Task: estimate the HISS result for Ti in an interstitial position in c-elemental silicon (M_tot = 3 μ_B at q = +1, M_tot = 2 μ_B at q = 0) (remark: this level is far from its measurements; such values missed their lab check).
Answer: energy released on relaxing charge state +1 from the equilibrium geometry of charge state 0 to its own 0.03 eV, Huang–Rhys factor in charge state +1, starting from the geometry of charge state 0 0.97, effective mode energy in charge state +1, one-dimensional +1/0 configuration coordinate 31 meV, energy released on relaxing charge state 0 from the equilibrium geometry of charge state +1 to its own 0.02 eV, Huang–Rhys factor in charge state 0, starting from the geometry of charge state +1 0.79 and effective mode energy in charge state 0, one-dimensional +1/0 configuration coordinate 27 meV

Task: estimate the PBEsol on HSE06 geometries result for Fe on Al's site in alpha-Al2O3 (space group R-3c) (charge +2, spin 3/2, about C3 symmetry, nucleus: Al with 6 O at 1.82 to 2.03 Å, 2.68 Å from the atom with the most spin) (remark: the isotropic part lacks core polarization).
Answer: ²⁷Al isotropic hyperfine coupling constant 1.80 MHz and ²⁷Al dipolar hyperfine coupling b (A∥ = a_iso + 2b) 0.97 MHz